Relaxed structures from a DFT study of these cases:
- bis(tert-butylimido)bis(dimethylamido)molybdenum adsorbed on a full inhibitor layer of butanethiol (bound by BuSH → C4H9S* + ½ H2; 6.1 per nm²) on bare W(110)
- the reaction [C4H9S]* + Mo(NtBu)2(NMe2)2 → NMe2* + [C4H9S]Mo(NtBu)2(NMe2) (Mo(NtBu)2(NMe2)2 = bis(tert-butylimido)bis(dimethylamido)molybdenum) at a full inhibitor layer of butanethiol (bound by BuSH → C4H9S* + ½ H2; 6.1 per nm²) on bare W(110)
- the reaction Mo(NtBu)2(NMe2)2 → Mo(NtBu)2(NMe2)* + NMe2* (Mo(NtBu)2(NMe2)2 = bis(tert-butylimido)bis(dimethylamido)molybdenum) at a full inhibitor layer of butanethiol (bound by BuSH → C4H9S* + ½ H2; 6.1 per nm²) on bare W(110)
- the reaction Mo(NtBu)2(NMe2)2 → Mo(NtBu)(NMe2)2* + NtBu* (Mo(NtBu)2(NMe2)2 = bis(tert-butylimido)bis(dimethylamido)molybdenum) at a full inhibitor layer of butanethiol (bound by BuSH → C4H9S* + ½ H2; 6.1 per nm²) on bare W(110)
- bis(tert-butylimido)bis(dimethylamido)molybdenum adsorbed on a full inhibitor layer of butanethiol (bound by BuSH → C4H9S* + ½ H2; 6.1 per nm²), less one molecule per cell, on bare W(110)
- the reaction Mo(NtBu)2(NMe2)2 → Mo(NtBu)2(NMe2)* + NMe2* (Mo(NtBu)2(NMe2)2 = bis(tert-butylimido)bis(dimethylamido)molybdenum) at a full inhibitor layer of butanethiol (bound by BuSH → C4H9S* + ½ H2; 6.1 per nm²), less one molecule per cell, on bare W(110)
- the reaction Mo(NtBu)2(NMe2)2 → Mo(NtBu)(NMe2)2* + NtBu* (Mo(NtBu)2(NMe2)2 = bis(tert-butylimido)bis(dimethylamido)molybdenum) at a full inhibitor layer of butanethiol (bound by BuSH → C4H9S* + ½ H2; 6.1 per nm²), less one molecule per cell, on bare W(110)
- the reaction [C4H9S]* + Mo(NtBu)2(NMe2)2 → NMe2* + [C4H9S]Mo(NtBu)2(NMe2) (Mo(NtBu)2(NMe2)2 = bis(tert-butylimido)bis(dimethylamido)molybdenum) at a full inhibitor layer of butanethiol (bound by BuSH → C4H9S* + ½ H2; 6.1 per nm²), less one molecule per cell, on bare W(110)

They can include metastable forms and reference structures, such as a clean host or a free molecule. Learned potentials proposed many of the starting structures, and made any amorphous part.

A slab (C48H111MoN4S9W84), relaxed in r2SCAN+rVV10 with the first 42 atoms held:
257
Lattice="12.9382 0 0 -5.9863 11.47 0 0 0 35" pbc="T T F"
W 3.862 0.273 6
W 11.586 0.819 6
W 6.373 1.365 6
W 1.159 1.912 6
W 8.883 2.458 6
W 3.669 3.004 6
W -1.545 3.55 6
W 6.179 4.096 6
W 0.965 4.643 6
W 8.69 5.189 6
W 3.476 5.735 6
W -1.738 6.281 6
W 5.986 6.827 6
W 0.772 7.374 6
W 8.497 7.92 6
W 3.283 8.466 6
W -1.931 9.012 6
W 5.793 9.558 6
W 0.579 10.104 6
W -4.635 10.651 6
W 3.09 11.197 6
W 0 0 8.235
W 7.724 0.546 8.235
W 2.51 1.092 8.235
W 10.235 1.639 8.235
W 5.021 2.185 8.235
W -0.193 2.731 8.235
W 7.531 3.277 8.235
W 2.317 3.823 8.235
W 10.042 4.37 8.235
W 4.828 4.916 8.235
W -0.386 5.462 8.235
W 7.338 6.008 8.235
W 2.124 6.554 8.235
W -3.09 7.101 8.235
W 4.635 7.647 8.235
W -0.579 8.193 8.235
W 7.145 8.739 8.235
W 1.931 9.285 8.235
W -3.283 9.832 8.235
W 4.441 10.378 8.235
W -0.772 10.924 8.235
W 3.858 0.275 10.45
W 8.878 2.466 10.449
W 3.685 2.997 10.444
W -4.624 10.651 10.446
W 11.589 0.819 10.483
W 6.383 1.354 10.453
W 1.164 1.912 10.493
W -1.545 3.556 10.499
W 6.17 4.103 10.459
W 0.972 4.639 10.493
W 8.692 5.186 10.457
W 3.471 5.739 10.504
W -1.75 6.287 10.453
W 5.988 6.83 10.477
W 0.752 7.361 10.484
W 8.489 7.92 10.455
W 3.277 8.448 10.474
W -1.925 9.01 10.453
W 5.793 9.562 10.494
W 0.578 10.097 10.465
W 3.103 11.205 10.489
W 7.713 0.551 12.616
W 2.519 1.099 12.622
W 5.019 2.168 12.639
W -0.206 2.708 12.613
W 7.525 3.267 12.629
W 10.036 4.368 12.628
W 4.852 4.9 12.629
W -3.098 7.096 12.624
W -0.593 8.203 12.635
W 7.156 8.743 12.614
W -3.278 9.822 12.632
W 4.39 10.288 12.628
W -0.789 10.925 12.642
W 2.35 3.783 12.734
W 7.338 5.996 12.659
W 2.118 6.603 12.68
W 1.887 9.287 12.666
W 10.198 1.638 12.769
W -0.429 5.48 12.776
W 4.634 7.612 12.795
W -5.962 11.434 12.757
S 11.242 0.222 14.429
S 0.672 4.106 14.444
S 9.06 3.056 14.524
S -1.567 6.875 14.523
S 6.602 7.356 14.547
S 0.8 10.626 14.479
S -4.133 11.104 14.52
S 4.254 3.436 14.563
S 3.346 6.787 14.757
H 3.733 0.534 15.729
H 6.912 1.236 15.711
H 2.542 8.896 15.712
H 6.266 3.962 15.777
H 9.149 5.111 15.794
H 8.55 8.104 15.761
H -1.42 8.923 15.79
C 7.295 0.235 15.931
H 8.388 0.263 15.917
H 10.671 4.208 15.929
H 0.075 7.975 15.93
C 2.666 0.507 15.97
H 2.29 1.533 15.969
C 5.213 4.132 16.017
C 9.582 4.123 15.983
H 5.015 5.207 16.018
C -1.017 7.923 15.981
C 3.239 8.122 16.043
C 7.48 8.147 15.989
H 7.175 9.197 15.995
C 11.637 0.809 16.146
H -0.218 0.949 16.132
H 4.241 8.561 16.071
H 11.162 1.789 16.207
C 1.043 4.672 16.181
H 2.128 4.786 16.192
H 0.593 5.664 16.237
H 0.981 2.761 17.169
H -0.535 3.642 17.23
H 7.459 6.394 17.229
H -2.614 7.245 17.241
H -3.219 10.222 17.201
H 5.689 10.387 17.175
H -0.339 11.115 17.17
C 0.757 11.133 17.22
H 4.132 11.19 17.218
H 5.071 2.416 17.304
H 8.008 3.436 17.266
C 4.766 3.469 17.305
C 9.102 3.506 17.283
C 0.553 3.763 17.286
C -1.522 7.329 17.281
H 6.013 7.372 17.349
C 7.106 7.432 17.271
H 1.069 10.087 17.319
C -3.624 11.24 17.26
C 5.211 11.368 17.271
H 9.461 2.473 17.359
H 3.67 3.461 17.351
H -1.15 6.303 17.391
H 1.794 7.287 17.411
C 2.866 7.515 17.388
H -4.709 11.121 17.368
H 3.377 6.549 17.503
C 7.192 0.448 18.449
H 4.003 0.567 18.403
H 6.846 1.484 18.366
H -4.19 8.196 18.44
H -1.511 9.167 18.4
H 2.791 9.395 18.448
C 2.914 0.482 18.491
H 8.288 0.503 18.461
H 2.543 1.513 18.506
C 5.308 4.171 18.548
H 6.4 4.235 18.486
C 9.552 4.291 18.512
H 10.644 4.389 18.498
H 9.165 5.314 18.45
C 7.658 8.124 18.512
C -1.105 8.153 18.496
H -0.016 8.272 18.49
H 7.298 9.159 18.533
C 11.564 0.534 18.612
H -0.294 0.714 18.632
H 4.954 5.21 18.555
C 3.228 8.398 18.578
H 4.314 8.551 18.587
H 11.102 1.526 18.669
C 0.943 4.329 18.652
H 2.032 4.456 18.687
H 0.527 5.338 18.757
H 0.898 2.45 19.74
H -0.603 3.368 19.838
C 0.486 3.459 19.815
C 4.903 3.478 19.844
C 9.113 3.647 19.822
H 7.631 6.387 19.818
C 7.26 7.416 19.798
C -1.544 7.536 19.817
H -3.047 10.231 19.819
H 5.654 10.197 19.81
H -0.377 11.219 19.769
C 5.173 11.179 19.825
C -3.434 11.254 19.796
C 0.714 11.304 19.753
H 5.253 2.442 19.863
H 9.524 2.638 19.924
H 8.025 3.559 19.877
H -1.112 6.54 19.948
H -2.631 7.427 19.865
H 6.171 7.367 19.886
H 1.686 7.7 19.938
C 2.775 7.802 19.905
H 1.118 10.297 19.889
H 4.093 11.014 19.853
H -4.519 11.193 19.922
H 3.814 3.455 19.954
H 3.196 6.801 20.048
H 7.002 0.431 20.615
H 2.959 0.315 20.66
H 5.315 3.987 20.718
H 9.445 4.231 20.684
H 7.643 7.929 20.682
H -1.23 8.147 20.667
H 11.447 0.205 20.755
H 0.806 3.877 20.77
H 3.076 8.411 20.762
H 4.96 6.357 21.601
H 5.303 8.803 21.732
H 1.011 6.085 21.769
H 0.742 9.411 22.205
H 2.79 10.948 22.203
H -0.546 5.417 22.298
C 0.297 6.046 22.594
C 5.105 6.326 22.691
H 2.214 4.075 22.789
H -0.068 7.057 22.774
C 5.404 8.704 22.822
H -0.228 10.777 22.792
H 7.828 0.823 22.868
H 6.176 6.156 22.871
H 6.476 8.603 23.042
H 4.549 5.477 23.087
C 0.395 9.932 23.099
C 2.432 11.41 23.126
H 0.662 3.407 23.329
N 4.662 7.559 23.307
H 5.042 9.621 23.285
C 1.484 4.073 23.602
H 9.282 0.258 23.712
H -0.216 9.243 23.686
C 0.97 5.496 23.854
C 1.589 10.41 23.93
N 2.097 6.319 24.204
N 2.433 9.299 24.274
H 1.969 3.68 24.497
Mo 3.125 7.705 24.529
H -0.883 4.863 24.795
H 6.439 0.452 24.997
C -0.022 5.497 25.022
H -0.373 6.512 25.214
C 1.096 11.068 25.224
H 0.53 10.35 25.82
H 1.941 11.418 25.819
H 0.457 5.122 25.928
N 3.65 7.601 26.424
H 3.438 5.52 26.554
H 3.886 9.67 26.663
C 3.733 6.365 27.174
C 4.004 8.75 27.232
H 4.756 6.188 27.535
H 5.046 8.687 27.576
H 3.076 6.398 28.056
H 3.366 8.809 28.126

A slab (C48H111MoN4S9W84), relaxed in r2SCAN+rVV10 with the first 42 atoms held:
257
Lattice="12.9382 0 0 -5.9863 11.47 0 0 0 35" pbc="T T F"
W 3.862 0.273 6
W 11.586 0.819 6
W 6.373 1.365 6
W 1.159 1.912 6
W 8.883 2.458 6
W 3.669 3.004 6
W -1.545 3.55 6
W 6.179 4.096 6
W 0.965 4.643 6
W 8.69 5.189 6
W 3.476 5.735 6
W -1.738 6.281 6
W 5.986 6.827 6
W 0.772 7.374 6
W 8.497 7.92 6
W 3.283 8.466 6
W -1.931 9.012 6
W 5.793 9.558 6
W 0.579 10.104 6
W -4.635 10.651 6
W 3.09 11.197 6
W 0 0 8.235
W 7.724 0.546 8.235
W 2.51 1.092 8.235
W 10.235 1.639 8.235
W 5.021 2.185 8.235
W -0.193 2.731 8.235
W 7.531 3.277 8.235
W 2.317 3.823 8.235
W 10.042 4.37 8.235
W 4.828 4.916 8.235
W -0.386 5.462 8.235
W 7.338 6.008 8.235
W 2.124 6.554 8.235
W -3.09 7.101 8.235
W 4.635 7.647 8.235
W -0.579 8.193 8.235
W 7.145 8.739 8.235
W 1.931 9.285 8.235
W -3.283 9.832 8.235
W 4.441 10.378 8.235
W -0.772 10.924 8.235
W 3.851 0.272 10.447
W 11.579 0.808 10.471
W 6.381 1.353 10.457
W 1.164 1.924 10.475
W 8.887 2.462 10.475
W 3.679 3.005 10.453
W -1.54 3.558 10.484
W 6.171 4.096 10.461
W 0.974 4.643 10.488
W 8.687 5.183 10.459
W 3.472 5.745 10.503
W -1.743 6.289 10.459
W 5.987 6.828 10.481
W 0.754 7.365 10.48
W 8.491 7.918 10.454
W 3.274 8.457 10.479
W -1.93 9.007 10.451
W 5.788 9.539 10.477
W 0.578 10.099 10.463
W -4.642 10.65 10.462
W 3.107 11.2 10.487
W 7.699 0.556 12.622
W 2.526 1.093 12.609
W 5.007 2.165 12.646
W -0.232 2.668 12.616
W 10.037 4.375 12.623
W 4.838 4.893 12.628
W 7.33 5.999 12.649
W -3.1 7.096 12.635
W -0.583 8.197 12.639
W 7.157 8.746 12.619
W 1.899 9.299 12.645
W -3.276 9.818 12.643
W -0.789 10.912 12.642
W 7.525 3.259 12.654
W 2.329 3.799 12.735
W 2.114 6.608 12.678
W 4.465 10.353 12.666
W -5.957 11.449 12.656
W 10.225 1.626 12.769
W -0.405 5.471 12.765
W 4.627 7.628 12.806
S 0.571 3.98 14.433
S -1.55 6.882 14.522
S 6.524 7.358 14.522
S 0.743 10.703 14.505
S -4.216 11.112 14.484
S 9.05 3.253 14.55
S 4.241 3.452 14.566
S 10.104 0.104 14.729
S 3.278 6.836 14.787
H 12.374 0.481 15.58
H 3.657 0.524 15.694
H 2.423 8.964 15.657
H 6.33 1.225 15.775
H 6.24 4.05 15.773
H 8.325 8.287 15.828
H -1.405 8.926 15.799
C 2.593 0.489 15.945
C 11.369 0.697 15.949
H 8.552 5.187 15.899
H 4.146 8.739 15.928
C 6.915 0.33 16.01
H 7.974 0.595 16.049
H 2.215 1.514 15.967
H 11.234 1.78 15.957
C 5.181 4.18 16.011
H 4.94 5.245 16.013
C -1.059 7.91 16.011
H 0.034 7.906 16.033
C 3.172 8.245 15.992
C 7.244 8.246 15.996
H 6.848 9.265 15.951
C 9.226 4.339 16.057
H 10.249 4.721 16.06
C 0.235 3.692 16.226
H -0.851 3.778 16.323
H 0.511 2.652 16.415
H 2.035 4.632 16.921
H 0.636 5.674 16.929
C 0.963 4.651 17.139
H -2.772 7.311 17.159
H -3.199 10.223 17.193
C -3.68 11.208 17.23
C 11.086 0.096 17.311
H 5.124 2.469 17.312
H 9.484 2.602 17.295
H 7.851 3.222 17.268
H 3.665 3.426 17.333
C 4.758 3.501 17.298
C 8.902 3.532 17.301
H 7.264 6.515 17.27
C -1.679 7.328 17.266
H 5.779 7.438 17.342
C 6.869 7.538 17.283
H 0.894 10.084 17.304
H 5.404 10.514 17.312
H -4.756 11.011 17.305
H -0.61 10.98 17.277
C 0.48 11.099 17.277
H -1.374 6.281 17.379
C 2.909 7.744 17.405
H 10.003 0.089 17.482
H 1.847 7.505 17.528
H 3.446 6.8 17.568
H -0.098 0.853 18.326
H 4.416 8.939 18.346
H 2.858 9.717 18.27
H 3.845 0.687 18.405
H 8.475 8.371 18.448
H -1.64 9.138 18.428
C 6.915 0.387 18.525
C 2.767 0.504 18.468
H 8.008 0.471 18.51
C 11.755 0.822 18.474
H 6.544 1.416 18.477
H 2.301 1.496 18.46
H 11.427 1.87 18.486
C 5.239 4.246 18.539
H 6.325 4.378 18.493
H 4.82 5.26 18.53
C -1.299 8.101 18.524
C 7.385 8.279 18.512
C 3.344 8.755 18.463
H 7.004 9.306 18.494
C 0.707 4.297 18.603
C 9.183 4.289 18.594
H 8.674 5.26 18.57
H -0.206 8.158 18.599
H 10.254 4.519 18.651
H 1.061 3.276 18.791
H -0.375 4.271 18.788
H 2.444 5.334 19.371
H 0.957 6.268 19.455
C 1.371 5.264 19.569
H -2.957 7.371 19.724
C 11.431 0.163 19.809
H 7.682 3.312 19.823
C 4.846 3.539 19.828
C 8.756 3.509 19.831
C -1.871 7.479 19.789
C 6.991 7.611 19.823
H -3.085 10.276 19.82
H 5.735 10.579 19.809
C 0.482 11.202 19.824
C -3.554 11.263 19.773
H 5.281 2.538 19.885
H 9.262 2.54 19.872
H 3.76 3.423 19.887
H 7.377 6.589 19.879
H 5.904 7.556 19.921
C 3.065 8.317 19.892
H 0.87 10.184 19.904
H -4.632 11.116 19.875
H -0.609 11.142 19.885
H 10.356 0.2 20.011
H -1.453 6.482 19.959
H 3.553 7.364 20.117
H 1.997 8.179 20.069
H 2.775 0.367 20.638
H 11.947 0.649 20.638
H 1.237 4.964 20.611
H 3.428 9.056 20.611
H 6.821 0.291 20.695
H 5.17 4.095 20.711
H 8.993 4.051 20.749
H -1.647 8.087 20.667
H 7.378 8.161 20.684
H 11.16 2.851 21.073
H -0.037 3.033 21.363
H -1.1 4.447 21.453
C -1.029 3.377 21.666
H 3.4 5.58 21.714
H 0.48 7.739 21.827
H 2.856 3.123 22.05
H -0.081 9.349 22.325
C 0.465 8.459 22.647
H -1.648 6.712 22.73
C 3.447 5.682 22.808
H 11.065 1.058 22.931
H 1.494 8.746 22.87
H 9.531 3.059 23.073
C 3.029 3.334 23.116
H 4.502 5.575 23.1
H 3.112 6.682 23.075
H -0.125 1.262 23.157
C -1.24 3.124 23.163
H 4.1 3.182 23.312
H -2.231 8.302 23.263
H 10.197 4.677 23.365
C 11.83 1.626 23.464
N 2.629 4.683 23.462
C 10.313 3.617 23.593
C -1.639 7.43 23.552
H 2.472 2.601 23.7
N -0.218 3.825 23.889
C -0.2 7.834 23.88
N 0.563 6.675 24.26
H -2.105 6.962 24.421
H 11.713 1.444 24.534
Mo 0.967 4.979 24.476
H 10.182 3.481 24.668
H -0.745 9.732 24.787
C -0.185 8.83 25.045
H 0.84 9.113 25.288
H -0.638 8.381 25.931
H 0.482 2.678 26.368
N 1.209 4.641 26.4
H 1.89 6.584 26.795
C 0.905 3.395 27.069
C 1.718 5.642 27.314
H 1.806 2.953 27.516
H 2.667 5.32 27.767
H 0.182 3.554 27.883
H 1.007 5.822 28.133

A slab (C44H102MoN4S8W84), relaxed in r2SCAN+rVV10 with the first 42 atoms held:
243
Lattice="12.9382 0 0 -5.9863 11.47 0 0 0 35" pbc="T T F"
W 3.862 0.273 6
W 11.586 0.819 6
W 6.373 1.365 6
W 1.159 1.912 6
W 8.883 2.458 6
W 3.669 3.004 6
W -1.545 3.55 6
W 6.179 4.096 6
W 0.965 4.643 6
W 8.69 5.189 6
W 3.476 5.735 6
W -1.738 6.281 6
W 5.986 6.827 6
W 0.772 7.374 6
W 8.497 7.92 6
W 3.283 8.466 6
W -1.931 9.012 6
W 5.793 9.558 6
W 0.579 10.104 6
W -4.635 10.651 6
W 3.09 11.197 6
W 0 0 8.235
W 7.724 0.546 8.235
W 2.51 1.092 8.235
W 10.235 1.639 8.235
W 5.021 2.185 8.235
W -0.193 2.731 8.235
W 7.531 3.277 8.235
W 2.317 3.823 8.235
W 10.042 4.37 8.235
W 4.828 4.916 8.235
W -0.386 5.462 8.235
W 7.338 6.008 8.235
W 2.124 6.554 8.235
W -3.09 7.101 8.235
W 4.635 7.647 8.235
W -0.579 8.193 8.235
W 7.145 8.739 8.235
W 1.931 9.285 8.235
W -3.283 9.832 8.235
W 4.441 10.378 8.235
W -0.772 10.924 8.235
W 3.857 0.274 10.453
W 11.585 0.816 10.487
W 6.378 1.355 10.457
W 1.165 1.914 10.493
W 8.884 2.463 10.466
W 3.682 3.001 10.453
W -1.547 3.556 10.494
W 6.171 4.101 10.458
W 0.958 4.63 10.482
W 8.693 5.184 10.453
W 3.466 5.728 10.497
W -1.747 6.292 10.452
W 5.982 6.825 10.465
W 0.771 7.361 10.497
W 8.485 7.92 10.456
W 3.279 8.459 10.454
W -1.923 9.007 10.459
W 5.799 9.567 10.487
W 0.58 10.099 10.465
W -4.629 10.654 10.467
W 3.095 11.206 10.487
W 7.71 0.552 12.618
W 2.513 1.084 12.623
W 5.018 2.169 12.639
W -0.225 2.68 12.615
W 7.51 3.269 12.641
W 10.03 4.367 12.622
W 4.827 4.927 12.648
W 7.337 5.994 12.646
W 2.165 6.62 12.62
W -3.104 7.092 12.636
W -0.569 8.197 12.648
W 7.157 8.731 12.615
W -3.282 9.813 12.644
W 4.417 10.336 12.628
W -0.785 10.916 12.643
W 4.632 7.625 12.688
W 1.915 9.272 12.686
W 10.208 1.626 12.778
W 2.347 3.798 12.763
W -0.422 5.476 12.761
W 6.954 11.441 12.775
S 0.613 4.062 14.406
S 11.177 0.137 14.531
S 9.053 3.115 14.534
S 4.137 3.445 14.525
S -1.565 6.889 14.514
S 6.378 7.261 14.491
S 0.781 10.647 14.484
S -4.109 11.121 14.547
H 6.62 1.229 15.728
H 8.283 8.143 15.668
H 4.591 8.941 15.725
H 3.111 9.828 15.726
H 3.809 0.438 15.765
H 5.932 4.48 15.765
H 8.887 5.166 15.793
H -1.446 8.943 15.773
C 7.144 0.294 15.948
H 8.218 0.49 15.933
C 7.217 8.156 15.917
H 6.872 9.192 15.89
C 2.739 0.497 15.986
H 2.441 1.548 15.96
C 9.433 4.237 15.987
C 4.866 4.37 15.989
H 10.504 4.453 15.952
H 4.405 5.36 15.98
C -1.082 7.935 15.992
H 0.011 7.954 16.006
C 0.797 4.375 16.222
C 4.04 9.698 16.291
C 4.816 10.994 16.283
H 1.874 4.458 16.389
H 0.335 5.35 16.395
H 10.261 0.35 16.754
H 0.604 2.312 16.788
H -0.901 3.201 16.822
H 5.797 10.911 16.761
H 3.511 7.104 16.992
H 2.009 8.004 16.983
C 0.167 3.28 17.056
H 5.08 2.623 17.218
H 7.935 3.358 17.244
H 7.348 6.471 17.24
H -2.772 7.354 17.179
C 6.906 7.475 17.234
H -0.387 10.999 17.226
C 0.704 11.111 17.237
H 9.494 2.564 17.331
C 4.612 3.614 17.278
C 9.015 3.551 17.272
H 5.824 7.328 17.327
C -1.678 7.357 17.26
H 1.108 10.094 17.294
H -3.298 10.237 17.251
C -3.634 11.282 17.282
H 3.537 3.429 17.395
H -1.384 6.306 17.364
H -4.728 11.241 17.361
C 2.931 7.845 17.549
C 3.713 9.149 17.677
H 4.634 8.984 18.247
H 3.135 9.883 18.25
H 8.492 8.42 18.345
H 4.005 0.589 18.429
H 8.211 0.567 18.437
H 6.692 1.428 18.443
H 6.207 4.524 18.404
C 7.41 8.274 18.432
H -1.542 9.172 18.412
H 6.973 9.28 18.4
C 7.124 0.42 18.474
C 2.917 0.503 18.52
C 0.356 3.539 18.548
C 9.37 4.35 18.522
C 5.128 4.36 18.505
H 4.676 5.359 18.534
H 8.941 5.356 18.451
H 2.669 7.417 18.519
C -1.248 8.121 18.508
H 2.54 1.532 18.557
H 10.456 4.493 18.557
H -0.153 8.123 18.566
H 1.428 3.621 18.766
H -0.078 4.512 18.809
H 0.151 1.468 19.137
H 11.592 2.393 19.243
C -0.266 2.444 19.4
H 5.261 2.617 19.8
C 4.832 3.624 19.807
H 7.81 3.574 19.819
C 8.899 3.669 19.8
H 7.513 6.617 19.835
H -2.927 7.545 19.761
C -1.834 7.528 19.782
C 7.072 7.615 19.762
H -3.003 10.24 19.83
H 1.198 10.194 19.83
C -3.425 11.249 19.813
C 0.757 11.195 19.773
H 9.313 2.66 19.878
H -1.525 6.486 19.905
H 5.991 7.502 19.871
H -4.508 11.147 19.924
H -0.328 11.077 19.858
H 3.754 3.516 19.959
H 11.326 0.061 20.292
H 3.572 11.376 20.333
H -0.087 2.609 20.465
H 1.579 5.607 20.504
H 1.072 7.307 20.451
H 7.089 0.278 20.648
H 3.509 8.016 20.607
H 7.434 8.205 20.608
H 4.591 9.952 20.587
H 2.938 0.313 20.688
H 5.24 4.154 20.671
H 9.204 4.224 20.69
H 4.014 6.316 20.679
H -1.505 8.077 20.666
C 4.503 11.022 20.778
C 1.298 6.469 21.114
C 3.698 7.174 21.276
H 0.394 6.223 21.673
H 4.509 7.451 21.953
H 9.449 1.712 22.141
H 11.213 1.866 22.082
C 2.435 6.842 22.071
H -1.347 10.155 22.108
C 4.511 11.291 22.286
H 5.672 0.84 22.461
H 3.021 4.791 22.468
H 6.674 11.237 22.457
C 10.385 1.328 22.55
H 5.881 9.67 22.718
N 2.023 7.98 22.849
H -0.701 8.726 22.946
N 3.386 10.647 22.906
C 5.805 10.744 22.9
C 2.711 5.677 23.029
C -0.864 9.799 23.031
C 6.198 0.451 23.346
N 0.39 10.487 23.25
H 7.162 0.954 23.42
Mo 2.126 9.599 23.534
H 10.401 1.528 23.623
H 1.814 5.433 23.599
H 3.505 5.943 23.728
H -1.568 9.978 23.857
H 5.818 10.913 23.978
H 5.599 0.721 24.227
N 2.509 9.351 25.447
H 1.744 7.404 25.552
H 3.421 11.225 25.676
C 2.181 8.16 26.202
C 3.158 10.351 26.269
H 3.081 7.737 26.674
H 4.076 9.95 26.724
H 1.465 8.383 27.005
H 2.502 10.676 27.089
